formula & space group & case & method & remark & result & observed \\
\hline
TaW & Pm-3m & - & PBE & - & density of states within about 0.4 eV of the Fermi energy 0.717 states/eV per atom; relative energy vs. Cmmm ordering -35.56 meV per atom & - \\
Co3Ga2Mn3 & R-3m, no. 166 & under biaxial strain of +1.2% in the (0001) plane & PBE & doubtful & (0001) out-of-plane strain -0.550 % & - \\
beta-N4Si3 & - & under biaxial strain of +3% in the (11-20) plane & PET-OMAD-S+D3(BJ) (machine-learned potential) & - & elastic strain energy 25.05 meV per atom; half-trace of the in-plane stress tensor (compression negative) 12.57 GPa & - \\
In2B2N3P & Cm & - & PET-MAD-S 1.6 (machine-learned potential) & without LO-TO splitting & ω_max(Γ) 1134 cm-1 & - \\
alpha-cristobalite GeO2 & - & - & SevenNet-0+D3(BJ) (machine-learned potential) & - & heat of formation -1.69 eV atom⁻¹ & GeO2 (phase not stated): formation enthalpy = -580 kJ/mol, or -2 eV/atom (298 K) \\
InN4Sc2Y & Cccm, no. 66 & - & PBE & doubtful: it includes the strain energy of another functional's geometry & relative energy vs. I4/mmm ordering -23.86 meV per atom & - \\
ilmenite-type MgO3Si & - & under biaxial strain of +1.5% in the (0001) plane & HSE06+D3(BJ)-ATM & - & computed electronic band gap 7.59 eV & unstrained MgO3Si (enstatite, Pbca): band gap = 8.8 eV (300 K, normal-incidence specular reflectance) \\
SSeSn & - & 2D form, in-plane εxx = εyy = +3% & HSE06 & - & computed minimum direct energy gap 2.184 eV & - \\
GeMgO6Si2 & R3, no. 146 & - & TPSS & - & electron band mass 1.17 m_0 & - \\
BrCs2F & R-3m, no. 166 & lattice fixed to that of Cs2FCl & HSE06@PBE & - & computed electronic band gap 5.69 eV & - \\
S2Se2TeZn5 & Imm2, no. 44 & - & SevenNet-l3i5 (machine-learned potential) & without LO-TO splitting & ω_max(Γ) 285 cm-1 & - \\
ordered InSb0.8As0.2 & R3m, no. 160 & - & SevenNet-l3i5 (machine-learned potential) & - & C44 11.82 GPa & - \\